DFT results

Task: estimate the DD-PBE0 result for F on O's site in amorphous In-Ga-Zn oxide (In:Ga:Zn = 2:1:2) (at an O site originally bonded to Zn at 1.98 Å, In at 2.08 Å, In at 2.09 Å) (remark: a learned potential made the glass; not checked against measurements; one site in one model).
Answer: Fermi level, counted upwards from the conduction band minimum, at which the ion takes two electrons and parts into a neutral O vacancy and a distant ion (charge +1) 0.26 eV

Q: What does RPBE//r2SCAN+rVV10 give for the etch step (*Si)3Si• + C2F6(g) → (*Si)3SiF + CF3(CF2)(g) (the dangling bond taking F from C2F6) on Si(111), with one H on each top Si atom (1.15 nm² cell) (remark: not checked against measurements)?
A: The adsorption energy E_ads before reaction (negative = exothermic) is 0.04 eV, the reaction energy from separated reactants to separated products is -0.50 eV, the ΔE (separated reactants → adsorbed products) is -0.41 eV and the desorption energy E_des of the volatile product is -0.08 eV.

Task: estimate the r2SCAN on r2SCAN+rVV10 geometries result for a Pca2_1 ZrO2 (111) slab in vacuum (6 cation layers) (polar axis along c, 1×2 supercell (92 Å²) with 2 OH⁻ adsorbed on the positive surface and 2 H⁺ on the negative surface, 2 Y substituting for Zr and 1 oxygen vacancy, dopants in the outermost cation layer of the positive polar surface) (remark: the same calculation in r2SCAN+rVV10 missed its lab check).
Answer: segregation energy relative to the middle of the film (negative = favorable) -1.453 eV per Y

Q: What does DFT (r2SCAN) give for an O atom (bonded to 3 Ga; 2.41 Å from the defect) at an O vacancy with one H 2.6 Å away (charge -1; as H on metal; the missing O was bonded to 4 Ga; the metals nearest to the vacant site are Ga at 1.5 Å, Ga at 1.8 Å, Ga at 2.3 Å, Ga at 2.3 Å and Ga at 3.3 Å) in amorphous-phase Ga2O3 (remark: not checked against measurements; a learned potential made the glass; metals trap two of the electrons; without the cell's charged background, about 0.2 eV higher per unit of positive charge; with the core hole its sign may differ)?
A: The initial-state O 1s binding energy relative to the average for oxygen in the defect-free film is -0.33 eV and the O 1s binding energy shift without final-state effects, relative to the same atom in the absence of the defect is -0.53 eV.

Task: estimate the DFT (r2SCAN) result for an O atom (bonded to 1 In and 3 Zn; 2.61 Å from the defect) at an O vacancy holding one H (charge -1; as H on metal; the missing O was bonded to 3 In; nearest metals In at 1.9 Å, In at 2.0 Å, In at 3.4 Å, In at 3.5 Å and Zn at 3.5 Å) in amorphous InZnO_x (In/Zn = 5/1) (remark: such values missed their lab check; a learned potential made the glass; it may ionize in a larger cell; metals trap two of the electrons, and in HSE06 such forms are almost never as stable as charge +1).
Answer: nuclear quadrupole coupling constant C_Q of ¹⁷O -2.59 MHz and asymmetry parameter η of the electric field gradient tensor 0.76

Task: estimate the LAK ΔSCF on r2SCAN geometries result for a metal with a share of the trapped electrons at an O vacancy holding one H (charge -1; with two electrons trapped on metals) in amorphous GaZnO_x (Ga/Zn = 2/1) (remark: not checked against measurements; a learned potential made the glass; without the cell's charged background, about 0.2 eV higher per unit of positive charge; some sites may ionize in a larger cell; some sites include a lasting rearrangement of the glass).
Answer: mean Zn 2p core-level binding-energy shift over 11 Zn sites (relative to the Zn mean in the defect-free film) -0.12 eV, Zn 2p BE shift vs. the defect-free film's Zn mean (lowest of 11 Zn sites) -0.67 eV and Zn 2p core-level shift (CLS) from the mean Zn 2p BE of the defect-free film, maximum across the 11 sites that are Zn 0.30 eV

Task: estimate the LAK on r2SCAN geometries result for an O atom (of a hydroxyl; neighbours Ga at 1.89 Å (which has 4 O), Ga at 1.94 Å (4 O); H at 0.968 Å; 0.97 Å from the defect) at interstitial H (charge +1; as a hydroxyl; nearest metals Ga at 2.5 Å, Ga at 2.6 Å, Ga at 3.1 Å, Ga at 3.4 Å and Ga at 3.5 Å) in amorphous GaZnO_x (Ga/Zn = 5/1) (remark: such values missed their lab check; a learned potential made the glass).
Answer: nuclear quadrupole coupling constant C_Q of ¹⁷O 8.06 MHz and asymmetry parameter η of the electric field gradient tensor 0.68

Q: What does LAK on r2SCAN geometries give for Zn2SnO4 (P4122) with a 1.56% F fraction on the O sublattice (7.7×10²⁰ cm⁻³) (neutral periodic dopants (3 Zn, 1 Sn neighbours), undoped r2SCAN lattice, 1 site symmetry, no spin-orbit) (remark: not checked against measurements; another form is close in energy, and other methods may prefer it)?
A: The Fermi energy measured from the bottom of the conduction band for rigid filling of the undoped host bands with as many electrons is 0.945 eV and the rigid-band DOS at EF of the host at the same n-type carrier concentration is 1.5e+21 per eV per cm³.

Task: estimate the DD-r2SCAN result for Cr replacing Zn in zinc-blende ZnS (F-43m) (ground-state configuration in each charge state) (remark: not checked against measurements).
Answer: trap level Et − Ev (+1/0) 1.07 eV, rate of change with pressure of ET − EV for the (+1/0) level 2 meV/GPa and d[EC − ε(+1/0)]/dP 59 meV/GPa
In the lab, ZnS (phase not stated) shows a defect level above the valence band of 1.74 eV (for Cr, donor (0/+), substitutional on cation site).

Task: estimate the DFT (r2SCAN) result for ZrN (Fm-3m) (under a constant hydrostatic pressure of 4 GPa, in tension along [111], other stresses relaxed, stress and strain counted from the hydrostatic state) (remark: past the first instability in r2SCAN).
Answer: true tensile stress at 37.5% strain 97.3 GPa, true tensile stress at 40% strain 98.8 GPa, true tensile stress at 42.5% strain 99.8 GPa, true tensile stress at 45% strain 99.3 GPa and true tensile stress at 47.5% strain 97.4 GPa

Q: What does PBEsol on r2SCAN geometries give for a single interstitial Zn atom in a-La2O3 (in charge state +2, mean value across supercells) (remark: not checked against measurements; a learned potential made the glass)?
A: The migration barrier over 10 Å from the lowest-energy site is 1.96 eV.

Task: estimate the B3LYP-D4/C-PCM with no outer waters result for aqueous [Ag(C2H4NO2)2]⁻ (distorted T-shaped, singlet, ligand bound by 2 amine N and 1 carboxyl O; ligand, in any protonation state: glycinate).
Answer: N–H bond length for the most positively charged H 1.023 Å, vibrational zero-point energy 363.8 kJ mol⁻¹ and Ag coordination number 3

Task: estimate the rev-vdW-DF2 result for the band of the symmetric C-H stretch of CH3 bonded to Si (2 modes per cell) at the reacting site after the step O-H* + SiMe3(OEt) → O-SiMe2(OEt)* + CH4 on amorphous SiO2 with 4.1 OH per nm² (1.5 nm² cell) (remark: one small patch, and a learned potential made the glass; the product may have lower forms).
Answer: average interatomic distance in the bonds that stretch 1.102 Å

Task: estimate the r2SCAN+rVV10 result for a shorted capacitor of polar (Pca21) ZrO2 (001) between Ti-ended TiN(111) electrodes (8 cation planes thick, rock-salt TiN strained to fit the film, abrupt single-domain model, polarization counted from cubic fluorite, with 1/2 H added for each outermost cation at its top interface, polarized away from the top interface, planes counted from the interface that the polarization points away from) (remark: not checked against measurements).
Answer: layer-resolved density of states at EF for cation layer 7 0.12 per eV per cation and layer-resolved density of states at EF for cation layer 8 0.34 per eV per cation

Q: What does PBEsol on HSE06 geometries give for Os replacing Hf in monoclinic HfO2 (charge -1, spin 1/2, about C1 symmetry, nucleus: O with 3 Hf at 2.07 to 2.12 Å, 2.69 Å from the atom with the most spin)?
A: The ¹⁷O Fermi contact term is -33.2 MHz, the axial component of the ¹⁷O hyperfine tensor, (A∥ − A_iso)/2 is -8.32 MHz, the quadrupolar coupling constant χ of oxygen-17 is 0.98 MHz and the Voronoi spin population of the atom is 0.062 electrons.

Task: estimate the DD-RSH-CAM result for Cl in an interstitial position in AlGa7As8 (F-43m) (ordered phase of the alloy) (remark: a lower state may be missing; spin-orbit coupling matters here, and is left out; this method missed its lab check).
Answer: trap level Et − Ev (+1/-1) 0.96 eV and trap depth Ec − Et (+1/-1) 0.75 eV